Computed values

At the DFT-PBEsol level, Sc6Se5 (C2/m) shows a mean atomic volume of 20.7 Å^3/atom.
At the HSE12s level, a Pt atom occupying a Ge lattice site in beta-MoGe2 (I4/mmm) (1 in 18) shows a density of electronic states g(E) within roughly 0.4 eV on either side of the Fermi level of 0.293 states/eV per atom.
At the DFT (r2SCAN) level, a Cd atom occupying a Pb lattice site (8-fold site) in Th5Pb4 (P6_3/mcm) (1 in 16) shows a density of electronic states g(E) within roughly 0.4 eV on either side of the Fermi level of 0.793 states/eV per atom.
According to MACE-MPA-0 (machine-learned potential), a La atom occupying a Ba lattice site in Ba2TiSnO6 (Amm2) (1 in 6) has a ΔE_sub of -1.76 eV.